Formula  Space group  System  Functional  Result
monoclinic SnGe3Si9C  Cm, no. 8  -  HSE06  volume 19.7 A^3/atom
full-Heusler MnCo2Al  -  Ni_Mn defect, on 1 of 8 sublattice sites  r2SCAN  cell parameter a 5.656 Å; mean dopant–neighbour distance over the 8 closest atoms 2.429 Å; change in average atomic volume -0.251 %
La3CSb  P63/mmc  (10-10) surface, 12.1 Å film  PET-MAD-S 1.6 (machine-learned potential)  specific surface energy 0.50 J/m2
Y7Rh3  P63mc  -  vdW-DF2  electronic density of states near the Fermi level (within about 0.4 eV) 1.090 states/eV per atom